Computed values

the silver mercury bismuth arsenide AgHgBi2As2 (No. 6) was studied in PBEsol, where its density equals 9.906 g/cm³, its mean distance to the nearest neighbour equals 2.781 Å, its lattice constant a equals 5.142 Å, its lattice constant b equals 4.056 Å, its lattice constant c equals 7.042 Å and its β of the conventional cell equals 90.28 °. Within r2SCAN, the yttrium phosphide Y5P (No. 12) is found to have a density of states within about 0.4 eV of the Fermi level of 1.222 states/eV per atom and a highest zone-centre vibration of the computed cell of 342.9 cm⁻¹.